Computed values

DFT (r2SCAN) predicts that an O atom (bonded to 1 Ga and 2 Zn; 3.65 Å from the defect) at an O vacancy holding two H (charge +2; as one H on metal and a hydroxyl; the missing O was bonded to 2 Ga and 1 Zn; nearest metals Ga at 1.7 Å, Zn at 2.0 Å, Ga at 2.9 Å, Zn at 3.0 Å and Ga at 3.3 Å) in amorphous Ga-Zn oxide (Ga:Zn = 1:5) (remark: not checked against measurements; a learned potential made the glass; without the cell's charged background, about 0.2 eV higher per unit of positive charge; with the core hole its sign may differ) has an initial-state O 1s binding-energy shift (relative to its element's mean in the defect-free film) of -0.30 eV and an initial-state O 1s binding-energy shift (relative to the same atom without the defect) of 0.21 eV.
hybrid DFT (HSE06) predicts that the beryllium-aluminum pair (BeC–AlC) in cubic C (space group Fd-3m, cubic) (most stable geometry for each charge state) has a change in formation energy at a hydrostatic volume change of -1.5% (charge 0) of 417 meV, a change in formation energy at a hydrostatic volume change of +1.5% (charge 0) of -414 meV, a change in formation energy at -2% biaxial strain in the (001) plane in the most favourable orientation (charge 0) of 830 meV, a change in formation energy at +2% biaxial strain in the (001) plane in the most favourable orientation (charge 0) of -1090 meV, a change in formation energy at -1% strain under uniaxial stress along [110] in the most favourable orientation (charge 0) of 138 meV and a change in formation energy at +1% strain under uniaxial stress along [110] in the most favourable orientation (charge 0) of -383 meV.
LAK on r²SCAN geometries gives a Ga atom (with a share of the trapped electrons; neighbours O at 1.85, 1.94 and 2.00 Å; nearest metal Ga at 2.47 Å; 0.93 Å from the defect) at an O vacancy (charge 0; the missing O was bonded to 2 Ga and 1 Zn; nearest metals Ga at 0.9 Å, Ga at 2.0 Å, Zn at 2.2 Å, Zn at 2.9 Å and Ga at 3.2 Å) in In-Ga-Zn oxide (amorphous, 2:3:1 metal atomic ratio) (remark: such values missed their lab check; a learned potential made the glass; includes a lasting rearrangement of the glass) a quadrupole coupling C_Q of ⁷¹Ga of -24.3 MHz and a field-gradient asymmetry η of 0.66.
DD-PBE0 gives Cl_O in amorphous In-Ga-Zn-O (In:Ga:Zn = 1:4:1) (E_F = E_C, with ½Cl2 and ½O2 as reference states) (remark: a learned potential made the glass; not checked against measurements; some of its traps are shallow in r2SCAN, and may ionise in a larger cell) a standard deviation over sites of the formation energy (charge -1) of 0.18 eV.
hybrid DFT (HSE06) gives scandium incorporated on the aluminum sublattice (ScAl) in cubic ordered In0.25Al0.75As (space group P-43m, cubic) (ordered phase of the alloy) an only stable charge of 0.00 e.
HSE06 ΔSCF on r²SCAN+rVV10 geometries predicts that an N atom (in C8H26HfN4; bonded to H, 2 C and Hf; donating an H bond to O; one of 2 alike) of reacted Hf(NMe2)4 (turned into C8H26HfN4 (with H2 from the slab, on O)) on amorphous Ta2O5 surface with OH at an areal density of 4.7 nm⁻² (coverage 0.79 × 10¹⁴ cm⁻²) (remark: not checked against measurements; one small patch, and a learned potential made the glass; the surface is metastable, as it has a lower form; other products may be lower) has a core-level N 1s binding-energy shift (relative to N bonded to 2 C and Hf in gaseous Hf(NMe2)4) of 1.94 eV.
ωB97M-V//ωB97X-D3(BJ) gives the gas-phase ligand-exchange reaction Hf(CH3)2F2 + Al(CH3)3 → Hf(CH3)3F + Al(CH3)2F (remark: not checked against measurements) a reaction enthalpy at 298 K of 34.3 kJ/mol, a Gibbs energy of reaction at 100 °C and 1 bar of 26.8 kJ/mol, a Gibbs energy of reaction at 200 °C and 1 bar of 24.9 kJ/mol, a Gibbs energy of reaction at 300 °C and 1 bar of 23.0 kJ/mol and a Gibbs energy of reaction at 400 °C and 1 bar of 21.1 kJ/mol.
HSE06 (relaxed in HSE06) gives H at an interstitial site of a-InGaSnZnO (In:Ga:Sn:Zn = 2:1:1:2) (remark: a learned potential made the glass; not checked against measurements; the RPA puts such levels lower in energy) a standard deviation over sites of the transition level (+1/-1, counting only the hydride at -1) of 0.15 eV.
ωB97M-V/SMD//B3LYP-D4 gives the two-HF pathway for Mo–O cleavage in the MoO2(OH)-OMoO2OH model of MoO3 in aqueous solution (with 3 extra waters treated explicitly, 1 mol L⁻¹ preassembled etchant, metal first coordinates the incoming group) (remark: this method missed its lab check; includes the metal's uptake of water; the metal may hold too few waters; forms with a further bridge, which can be much lower, were left out) an electronic energy of the product complex relative to the separated reactants of -105.0 kJ/mol.
B3LYP-D4/C-PCM with no outer waters gives [Ce(C6H8N3O2)(H2O)7]²⁺ dissolved in water (tricapped trigonal prismatic, doublet, ligand bound by 1 amine N and 1 carboxyl O, protonated at ring N; ligand, in any protonation state: L-histidinate) a O-H bond length of the most positive H of 0.970 Å, a zero-point energy of 833.4 kJ/mol and a coordination number of Ce of 9.
DFT (r2SCAN) gives Zr solute atom at the [001] symmetric tilt Σ5 (310) grain boundary in face-centred cubic Rh (ground-state solute position, one solute per 0.91 nm² of boundary) a shortest Zr-Rh distance from the solute of 2.73 Å, a Bader charge of the Zr solute of 1.81 e and a Voronoi volume of the Zr solute of 17.1 Å³.
LAK on r²SCAN geometries gives an O atom (bonded to 3 In and 1 Ga; 2.91 Å from the defect) at an O vacancy holding two H (charge +2; as one H on metal and a hydroxyl; the missing O was bonded to 4 In; nearest metals In at 2.2 Å, In at 2.2 Å, In at 2.2 Å, In at 2.7 Å and In at 3.8 Å) in a-InGaO (In:Ga = 3:1) (remark: such values missed their lab check; a learned potential made the glass; the sign means little, as η is near 1) a quadrupole coupling C_Q of ¹⁷O of 3.07 MHz.
harmonic transition-state theory on rev-vdW-DF2 gives the reaction Hf(N(CH3)2)3(NH3)(Cp)* → Hf(N(CH3)2)3(Cp)* + NH3* on Hf/N-terminated HfN(100) (remark: this method missed its lab check on barriers) a log10 of the forward rate constant in s⁻¹ (200 °C) of 11.2, a log10 of the forward rate constant in s⁻¹ (300 °C) of 11.5, a log10 of the forward rate constant in s⁻¹ (400 °C) of 11.7 and a log10 of the backward rate constant in s⁻¹ (300 °C, per site at unit coverages) of 6.3.
r²SCAN+rVV10//rev-vdW-DF2 gives the reaction Co(CH2CHCH2)(CO)3* + H* → Co(CO)3* + CH3CHCH2* on Si-terminated CoSi2(111) precovered with 8.1 H per nm² (1.49 nm² cell) (remark: the same calculation in rev-vdW-DF2 missed its lab check on clean surfaces' barriers; the layer has a lower arrangement that the search missed; the barrier may be far too high, as the path may not begin at the reactant's lowest pose; the clean surface's value is doubtful; only an estimate, as no saddle converged; it binds differently on the clean surface; the clean surface's cell may differ in width) an energy of the transition state less that on the clean surface, both relative to the gas of 0.31 eV.
DFT (r2SCAN) gives C on La's site in hexagonal La2O3 (space group P-3m1) (charge +1, at a 4-fold site of O, 4-fold site of O and a 4-fold site of O, C1 symmetry, local vibrational mode: the 3rd highest of 6, mostly of atoms other than the defect's C) (remark: its lab check passed, but had no case like this; the structure may be metastable in r2SCAN) a harmonic wavenumber of 1031 cm-1.
optB88-vdW//rev-vdW-DF2 predicts that the reaction Cu(C2H5)* → Cu* + C2H5* on Al/Cu-terminated θ-CuAl2(101) (remark: the same calculation in rev-vdW-DF2 missed its lab check; the top lies below the separated reactants or products) has an activation barrier from the adsorbed reactant of -0.01 eV.
RPBE on r²SCAN geometries predicts that Sn solute in orthorhombic TiSi2 (space group Cmcm, orthorhombic) (Δμ_i ≤ 0 and vacancy E_f ≥ 0 as the only bounds on the rich limits, no limits from other compounds) (remark: not checked against measurements) has an equilibrium activation energy of diffusion as an interstitial, from its most stable site (Ti-rich) of 7.01 eV and an equilibrium activation energy of diffusion as an interstitial, from its most stable site (Si-rich) of 6.32 eV.
rev-vdW-DF2 gives the band of the Pt-C stretch of CH3 bonded to Pt (mixed with the Pt-C stretch of CH3 bonded to two Mo and Pt; one mode per cell) at the reacting site after the step Pt(MeCp)Me3 → Pt(MeCp)Me2* + Me* on Mo(110) with no preadsorbed species (supercell cross-section 1.1 nm²) (remark: not checked against measurements; other bonds also changed, which the equation doesn't show; the product may have lower forms) an infrared intensity (per cell, field normal to the surface) of 1.4 km/mol.
r²SCAN on HSE06 geometries gives sulfur incorporated on the oxygen sublattice (SO) in monoclinic ZrO2 (space group P21/c, monoclinic) (charge -1, spin 1/2, on the O site with 3 Zr at a mean 2.09 Å, about C1 symmetry, nucleus: Zr with 7 O at 2.07 to 2.28 Å, 3.17 Å from the atom with the most spin) (remark: hardly checked against measurements for such a metal; the orbital term is left out, and may be large; the isotropic part lacks core polarization; in a test radical the isotropic part was over 25% off the all-electron value) an axial ⁹¹Zr hyperfine coupling b (A∥ = a + 2b) of -6.00 MHz.
r²SCAN-D4//ωB97X-D3(BJ) gives the gas-phase dissociation AlMe2(hmds) → AlMe2 + hmds (hmds: bis(trimethylsilyl)amido) (remark: not checked against measurements) a bond dissociation energy at 0 K of 4.59 eV.
rev-vdW-DF2 with HSE06 band edges gives vanadium incorporated on the lead sublattice in orthorhombic ZrPbO3 (space group Pbam, orthorhombic) (at the 4h Wyckoff position, 8-fold O coordination averaging 2.73 Å, pure elements as reservoirs) (remark: not checked against measurements) a formation energy with Fermi level in mid gap of -0.99 eV and a most stable charge with Fermi level in mid gap of 2 e.
HISS gives gallium on the silicon site near the interface of Si3N4 on polar-face GaN (0.8 Å into the amorphous Si3N4 from interface 2, the N face, (000-1), of GaN against Si3N4, at a site bonded to 4 N) (remark: one site in one model; shallow levels aren't counted) a stable charge with the Fermi level at the VBM of GaN of 0.00 e and a stable charge with the Fermi level at the CBM of GaN of -1 e.
DD-PBE0 on r²SCAN geometries predicts that a single interstitial Ge atom in a-InGaZnO4 (+4 charge state, average over supercells) (remark: not checked against measurements; a learned potential made the glass; a lower path may be missing) has a barrier to migrate 10 Å from its lowest site of 4.13 eV.
r²SCAN molecular dynamics gives one impact of a neutral 35 eV Ar atom on p(2×2) buckled-dimer model of the bare Si0.5Ge0.5(100) surface (0° off-normal, 0 K slab, initial line of flight 0.80 Å from Ge in the top layer and 1.81 Å from Ge at z = 1.5 Å, depth z positive into the slab from the outermost host atom) (remark: one trajectory, not a mean) a distance from the projectile to its nearest atom (at 29.5 fs) of 1.82 Å, a distance from the projectile to its nearest atom (at 37.5 fs) of 2.68 Å, a distance from the projectile to its nearest atom (at 60.6 fs) of 2.15 Å, a distance from the projectile to its nearest atom (at 102.7 fs) of 3.15 Å, a distance from the projectile to its nearest atom (at 135.7 fs) of 3.10 Å and a distance from the projectile to its nearest atom (at 182.9 fs) of 3.92 Å.